Calculated properties

formula, system, theory, remark, phonon thermal conductivity at room temperature with defect-induced force-constant changes but no mass difference [W m⁻¹ K⁻¹]
3C-silicon carbide, "K(C) defect, charge +3, no free-carrier scattering, 1e20 defects/cm³", r2SCAN + T-matrix and Boltzmann transport, this method missed its lab check on dopants that give free carriers; the defect's scattering is probably a little low; may not be converged in the phonon mesh, 212